Computed values

r2SCAN+rVV10 predicts that monoclinic Li2PbCl6 [C2] has a ΔHf of -1.4 eV per atom.

r2SCAN+rVV10 gives PdSe2 [C2/c] a ΔHf of -0.3 eV per atom.

r2SCAN predicts that CsCuHfTe3 [Cmcm] has a ΔHf of -0.9 eV per atom.

r2SCAN+rVV10 predicts that rhombohedral HfNI [R-3m] has a ΔHf of -1.6 eV per atom.

r2SCAN predicts that tetragonal LiCuO2 [I4_1/amd] has a ΔHf of -1.2 eV per atom.

r2SCAN predicts that orthorhombic Sr2ScRh3 [Immm] has a ΔHf of -0.4 eV per atom.

r2SCAN gives AcInSi [Imma] a ΔHf of -0.6 eV per atom.

r2SCAN+rVV10 gives Ta7Mo2In [Cmcm] a ΔHf of -0.1 eV per atom.

r2SCAN gives monoclinic CsVTeO5 [P2_1/c] a ΔHf of -2.0 eV per atom.

r2SCAN gives orthorhombic Y2Ru2Al [Cmce] a ΔHf of -0.5 eV per atom.

r2SCAN gives orthorhombic LaPtZn [Pnma] a ΔHf of -1.0 eV per atom.

r2SCAN predicts that CaAl2Si2 [P-3m1] has a ΔHf of -0.4 eV per atom.

r2SCAN predicts that Cs2SiSe3 [C2/m] has a ΔHf of -1.2 eV per atom.

PBEsol gives trigonal RbNaZrF6 [P3m1] a ΔHf of -3.3 eV per atom.

r2SCAN gives rhombohedral HeTi8C4 [R-3m] a ΔHf of -0.5 eV per atom.

r2SCAN+rVV10 gives rhombohedral Mg2PtTe [R-3m] a ΔHf of -0.5 eV per atom.